{"formula": "gallium(III) nitride (GaN)", "case": "Be-Li pair (Be_Ga–Li_i), in the q = 0 charge state", "xc": "r²SCAN", "remark": "such values missed their lab check", "initial-state N 1s binding-energy shift from the perfect crystal (one atom 1.6 Å from the defect's centre) [eV]": -0.30, "initial-state N 1s binding-energy shift from the perfect crystal (mean over 2 atoms 1.8 Å from the defect's centre) [eV]": -0.24, "initial-state N 1s binding-energy shift from the perfect crystal (one atom 2.7 Å from the defect's centre) [eV]": -0.46, "initial-state N 1s binding-energy shift from the perfect crystal (mean over 2 atoms 2.9 Å from the defect's centre) [eV]": 0.18, "initial-state N 1s binding-energy shift from the perfect crystal (one atom 3.1 Å from the defect's centre) [eV]": 0.12}
{"formula": "h-boron nitride", "case": "Si-vacancy pair (Si_B–v_B), at the experimental lattice parameters, charge state 0", "xc": "r²SCAN", "remark": "such values missed their lab check", "initial-state N 1s binding-energy shift from the perfect crystal (one atom 0.9 Å from the defect's centre) [eV]": 2.77, "initial-state N 1s binding-energy shift from the perfect crystal (one atom 1.9 Å from the defect's centre) [eV]": 1.28, "initial-state N 1s binding-energy shift from the perfect crystal (one atom 2.0 Å from the defect's centre) [eV]": 0.14, "initial-state N 1s binding-energy shift from the perfect crystal (one atom 2.2 Å from the defect's centre) [eV]": 1.89, "initial-state N 1s binding-energy shift from the perfect crystal (one atom 2.8 Å from the defect's centre) [eV]": -0.46, "initial-state N 1s binding-energy shift from the perfect crystal (one atom 3.3 Å from the defect's centre) [eV]": -0.34}